DFT results

CuPdSb4 (No. 14) by r²SCAN -> calculated band gap with SOC 0.00 eV
PaAsTe (No. 139) by r2SCAN+rVV10 -> calculated band gap with SOC 0.00 eV
BiLa3S2 (No. 164) by HSE06 -> calculated band gap with SOC 0.00 eV
YbNa3At6 (No. 5) by r2SCAN+rVV10 -> calculated band gap with SOC 0.00 eV
Pt6Fe5Ge (No. 71) by r²SCAN -> calculated band gap with SOC 0.00 eV
ZnRh4Hf5 (No. 123) by r²SCAN -> calculated band gap with SOC 0.00 eV
Sn2MnRbBr8 (No. 2) by r2SCAN+U+rVV10 -> calculated band gap with SOC 0.00 eV
Pd4Yb3Ge4 (No. 71) by r²SCAN -> calculated band gap with SOC 0.00 eV
Al2Mo3W3 (No. 155) by r²SCAN -> calculated band gap with SOC 0.00 eV
HfGeS (No. 129) by HSE06 -> calculated band gap with SOC 0.00 eV
Zn3AuRh2Y3 (No. 189) by r²SCAN -> calculated band gap with SOC 0.00 eV
Zn3Sr4Sb8 (No. 121) by r2SCAN+rVV10 -> calculated band gap with SOC 0.00 eV
Ba9La3Mg5Nb7O36 (Pmm2) by HSE06 -> calculated band gap with SOC 3.95 eV
Ni3Ta2 (No. 129) by r²SCAN -> calculated band gap with SOC 0.00 eV
Sr17Ta10S42 (P1) by HSE06 -> calculated band gap with SOC 2.62 eV
Au2SiS3 (Pnnm) by HSE06 -> calculated band gap with SOC 1.94 eV, calculated lowest direct bandgap including spin-orbit interaction 1.96 eV
Mo4WCu5Sr10O30 (No. 12) by HSE06 -> calculated band gap with SOC 3.25 eV
Bi2PtCa (No. 129) by r2SCAN+rVV10 -> calculated band gap with SOC 0.00 eV
Hf2AuGa3 (Cm) by r²SCAN -> calculated band gap with SOC 0.00 eV
ZrHfC (No. 12) by r²SCAN -> calculated band gap with SOC 0.00 eV
Sn2Au3Sb (No. 15) by HSE06 -> calculated band gap with SOC 0.00 eV
Pd5CrTe (No. 123) by r²SCAN -> calculated band gap with SOC 0.00 eV
Au3Ni2La (No. 191) by r²SCAN -> calculated band gap with SOC 0.00 eV
Au2PdBa5O (No. 36) by HSE06 -> calculated band gap with SOC 0.00 eV